| Formula | Space group | System | Theory | Remark | Result |
|---|---|---|---|---|---|
| reaction Ru(cymene)(tmm)* → Ru(CH2C(CH)CH2)(cymene)* + H* on Ru(0001) precovered with 3.8 NH per nm² | - | 1.59 nm² cell, cymene: p-cymene, tmm: trimethylenemethane | r2SCAN+rVV10//rev-vdW-DF2 | the same calculation in rev-vdW-DF2 missed its lab check on clean surfaces' barriers; the clean surface's value is doubtful | ΔETS relative to the clean surface (gas-phase reference for both) 0.89 eV |
| monoclinic ZrO2 | - | oxygen-site carbon, O site surrounded by 4 Zr atoms averaging 2.21 Å away, m_tot(q = 0) = 0 μB, m_tot(q = -1) = 1 μB, q = 0 not in its ground-state configuration | HSE06 | one charge is never the lowest (negative U) | ΔQ in the one-dimensional configuration coordinate diagram (0/-1) 6.00 amu^½ Å; maximum atomic displacement between charge states 0 and -1 0.95 Å |
| interstitial H near the interface of amorphous Al2O3 on amorphous SiO2 | - | 3.6 Å into the amorphous SiO2 from interface 1, bonded to 1 O at charge +1, bonded to 1 Si at charge -1 | HSE06 | one site in one model; a metastable level; its depth differs with its charge; this method missed its lab check; includes rebonding | ΔQ = (Σ mi ΔR_i²)^½ between charge states +1 and 0 3.7 amu^½ Å |
| CH3 adsorbed on Si-terminated MnP-type RhSi(011) (axes b < a < c) precovered with 13.9 F per nm² | - | 1.58 nm² cell | rev-vdW-DF2 | the surface itself rearranges; the layer rearranges into a lower form than its reference; the layer has a lower arrangement that the search missed; the search may have missed a lower arrangement of the layer; may include a further rebuilding of the surface; the layer is metastable | shortest C–Si bond length between adsorbate and surface 1.86 Å; intramolecular C–H bond length of the adsorbed species 1.10 Å |
| Si0.5Ge0.5(100)-(2×1), with one Cl on each dimer atom | - | etch step (*Si)2SiCl2 + Cl(g) → (*Si)SiCl3 + *Si• (Cl• breaking the Si-Si back bond; once the site has reacted with 1 Cl2), at a site where one Si atom starts bonded to Cl at 2.04, Cl at 2.06, Si at 2.33, Si at 2.34 Å, 1.22 nm² cell | HSE06-D3(BJ)//r2SCAN+rVV10 with a ωB97M-V cluster correction | not checked against measurements; includes the strain of a crowded layer; one random arrangement of the alloy; without the halogen atom's spin-orbit coupling | adsorption energy E_ads prior to reaction, with negative values for exothermic adsorption -0.25 eV |
| La-incorporated HfO2/SiO2 on Si(001) | - | O atom (bonded to 2 Si at 1.66 to 1.67 Å and 1 La at 2.71 Å; 2.5 Å from the defect's centre; at the SiO2/HfO2 interface nearest the channel's upper face) at an O vacancy with added F (charge +1; at the SiO2/HfO2 interface nearest the channel's upper face) in a stack | PBEsol ΔSCF on HSE06 geometries | atoms' shifts narrowly missed their lab check; one small model of the interface; a final state kept from drawing electrons into an empty level | defect-induced shift in the O 1s binding energy of the same atom 0.80 eV; initial-state term of ΔEB(O 1s) relative to the same atom in the defect-free model 0.72 eV; final-state contribution to the O 1s core-level shift relative to the same atom without the defect 0.08 eV |
| a free-standing (111) film of 6 cation layers cut from polar orthorhombic (Pca21) Hf0.5Zr0.5O2 | - | polar axis c, Hf and Zr in alternate planes, with 1 × (OH⁻ added on the positive face and H⁺ added on the negative face), doped with 2 Gd for Hf and 1 O vacancy per 45 Å² cell, dopants in the outermost cation layer at the polarization's negative face | r2SCAN+rVV10 | not checked against measurements; includes a lasting rearrangement of the host | mean bond-vector displacement upon doping in cation plane 1, counted from the positive polarization face 0.00 Å; mean bond-vector displacement upon doping in cation plane 2, counted from the positive polarization face 0.00 Å; mean bond-vector displacement upon doping in cation plane 3, counted from the positive polarization face 0.00 Å; mean bond-vector displacement upon doping in cation plane 4, counted from the positive polarization face 0.02 Å; mean bond-vector displacement upon doping in cation plane 5, counted from the positive polarization face 0.11 Å; mean bond-vector displacement upon doping in cation plane 6, counted from the positive polarization face 0.64 Å |
| subsurface interstitial H under the Si/Ti-terminated TiSi(210) surface | - | axes b < c < a, 1.0 H atoms/nm², most stable site up to 2.15 Å deep | rev-vdW-DF2 | - | H vibrational frequency (lowest of three modes, frozen lattice) 885 cm⁻¹; second lowest of the three H normal-mode frequencies in a rigid host 1044 cm⁻¹; highest of three vibrational eigenfrequencies with only the H atom free to move 1111 cm⁻¹ |
| dissociation of adsorbed Ti(CH3)Cl2 into adsorbed Ti(CH3)Cl and Cl on the Si/Ti-terminated Ti5Si3(0001) surface | - | - | harmonic transition-state theory on optB88-vdW//rev-vdW-DF2 | the same calculation in rev-vdW-DF2 missed its lab check on barriers; the program warned about an electronic state | log10 k_fwd (s⁻¹) at 200 °C 8.5; log10 k_fwd (s⁻¹) at 300 °C 9.2; log10 k_fwd (s⁻¹) at 400 °C 9.7; log10(k_rev/s⁻¹) at 300 °C, per site at unit coverages 5.2 |
| (101)-oriented alpha-cristobalite SiO2 with a silanol number of 4.9 OH/nm2 (all single silanols) | - | reaction O-P(NMe2)2* + H2O → O-P(NMe2)(OH)* + HNMe2 (co-reactant's ligand exchange; following O-H* + P(NMe2)3 → O-P(NMe2)2* + HNMe2; the grafted P is bonded to one O of the surface), slab area 1.63 nm² per cell | RPBE//r2SCAN+rVV10 | r2SCAN+rVV10 missed its lab check on barriers; a higher saddle may lie on the way; a lower path may exist | energy barrier relative to the adsorbed reactants 1.40 eV; ΔETS (vs. separated reactants) 1.01 eV; ΔE‡_rev (adsorbed products → TS) 1.90 eV |
| elementary step C2H5* + * → CH3* + CH2* on Rh(100) | - | - | optB88-vdW//rev-vdW-DF2 | not checked against measurements | surface reaction energy ΔE, each adsorbate in its own cell 0.12 eV |
| gaseous MgPh2⁻ | - | doublet, anion of: diphenylmagnesium | ωB97X-D3(BJ) | - | ZPE correction 4.889 eV |
| (110)-oriented InAs with a clean surface | - | etch step (*As)2(*AsF)InF → the surface without it + InF(g) (InF leaving; once the site has reacted with 1 F2), 1.57 nm^2 surface supercell | RPBE//r2SCAN+rVV10 | not checked against measurements; a higher saddle may lie on the way; a spin crossing wasn't calculated; it's only for a move to another site; the saddle may be that of another motion | highest overall barrier between any state and a later state, with the desorption step counted 1.47 eV |
| In-doped zinc-blende Zn0.67Mg0.33O (12.5% of cation sites) with 6.25% compensating cation vacancies | - | stress-free, Zn23Mg16In6O48 SQS supercell, one configuration | HSE06 on r2SCAN+rVV10 geometries | not checked against measurements | VBO vs. wurtzite phase, anion-site alignment 0.19 eV; ΔCBM vs. wurtzite, anion alignment -0.17 eV |
| the aqueous cleavage of the Ge-O bond of GeF3-OSi(OH)3 (a cluster model of a silicate of Ge) by F⁻ | - | 3 further explicit waters, etchant at 1 mol/L, associative path | r2SCAN-D4/SMD//B3LYP-D4 | this method missed its lab check; the change with temperature is unreliable | log10(k_Eyring/s⁻¹) per bond at 80 °C with 1 mol/L etchant 7.3 |
| originally adsorbate-free (111) facet of bixbyite In2O3 after an uptake of 5.1 HBr per nm² | - | 1.78 nm^2 surface supercell | r2SCAN+rVV10 | a rebuilt layer, which a real surface needn't reach | mean Bader charge of lifted surface O bonded to 1 H from the added atoms, before modification -1.26 e; ⟨q_Bader⟩ after modification, lifted surface O bonded to 1 added H -1.23 e; initial mean length of the O–In back bonds that survive modification, for surface O that ends up lifted and bonded to 1 added H 2.146 Å; average length of the intact O–In back bonds after surface modification (lifted surface O bonded to 1 added H) 2.162 Å |
| Langmuir–Hinshelwood step Ir(CH2CHCH2)3* + O* → Ir(CH2CHCH2)2(CH2CCH2)* + OH* on the (111) surface of Ir precovered with 5.0 O per nm² | - | cell cross-section 1.61 nm^2 | RPBE//rev-vdW-DF2 | - | Ea relative to separately adsorbed reactants 1.10 eV |
| zinc-doped 3C-SiC (F-43m) with [Zn_C] = 7.6×10²⁰ cm⁻³ (1.56% of that sublattice) | - | periodically doped with neutral impurities, r2SCAN cell parameters from before doping, excluding SOC | r2SCAN | not checked against measurements | mean energy of the minority-spin Zn p level in the conduction band (above the valence band edge) 2.02 eV; bottom of the minority-spin Zn p level in the conduction band (above the valence band edge) 1.91 eV; top of the minority-spin Zn p level in the conduction band (above the valence band edge) 2.17 eV; filling of the minority-spin Zn p level in the conduction band 1.0 %; share on Zn of the minority-spin Zn p level in the conduction band 27 % |
| initially bare Al(100), then modified (added F: 12.6 per nm²) | - | recoil ejection of AlF from the surface, kick along the outward normal to the group AlF as a whole with ligands that it shared with its neighbours, which has 5 Al-F, 2 Al-Al and 1 F-Al bonds to the surface and whose Al lies 1.16 Å below the highest atom, 1.27 nm² cell at 0 K, one trajectory after a recoil of 13.35 eV | r2SCAN molecular dynamics | - | normal kinetic energy of AlF at 72.1 fs 3.22 eV; normal kinetic energy of AlF at 87.09 fs 2.29 eV; normal kinetic energy of AlF at 107.18 fs 0.94 eV; normal kinetic energy of AlF at 141.3 fs 0.38 eV |
| F/H-terminated AlN(10-10) (one F per surface Al, one H per surface N) | - | etch step *NH + HI(g) → I (on 1 Al) + *NH-H (HI splitting its H-I bond), supercell cross-section 0.93 nm² | transition-state theory on HSE06-D3(BJ)//r2SCAN+rVV10 | not checked against measurements | log base 10 of the number of barrier crossings per second per open site from the gas at 25 °C and 1 Torr -31.0; log base 10 of the number of barrier crossings per second per open site from the gas at 250 °C and 1 Torr -16.9; log base 10 of the number of barrier crossings per second per open site from the gas at 600 °C and 1 Torr -9.2; log₁₀[k(25 °C)/s⁻¹] for reaction from the adsorbed complex -29.3; log₁₀[k(250 °C)/s⁻¹] for reaction from the adsorbed complex -11.8; log₁₀[k(600 °C)/s⁻¹] for reaction from the adsorbed complex -2.5 |
| gas-phase dissociative ionization e⁻ + AlCl2(NMe2) → AlCl2 + NMe2⁺ (rearranged) + 2 e⁻ | - | - | ωB97M-V//ωB97X-D3(BJ) | not checked against measurements | 0 K thermochemical limit for the reaction 9.80 eV |
| pristine (0001) face of beta-Si3N4 | - | band of the C-H stretch of CH3 bonded to Si (the lower in wavenumber of 2 such; one mode per cell) at the reacting site after the step SiMe3(NMe2) → SiMe3* + NMe2*, supercell cross-section 1.5 nm² | PBEsol | not checked against measurements; the product may have lower forms; rough, from few k-points | in-plane infrared intensity Ix + Iy per cell 9.9 km/mol |
| first intermediate in the aqueous oxidation of the Si-Si bond of Si(OH)3-SiH(SiH3)2 (a cluster model of silicon) by H2O2 | - | 3 further explicit waters, etchant at 1 mol/L, multistep oxidation; at this point: adduct | B3LYP-D4/C-PCM | - | Si-Si bond distance (bond to the leaving group) 2.357 Å |
| zinc-blende InP | F-43m | antisite indium on the phosphorus sublattice, charge 0, spin 1, about C3v symmetry, nucleus: P with 4 In at 2.53 to 2.56 Å, 4.34 Å from the atom with the most spin, mean of 3 alike | DD-PBE0 on HSE06 geometries | the isotropic part lacks core polarization | isotropic hfcc a(³¹P) 11.2 MHz; ³¹P anisotropic hyperfine coupling constant b (A∥ = a + 2b) 5.65 MHz |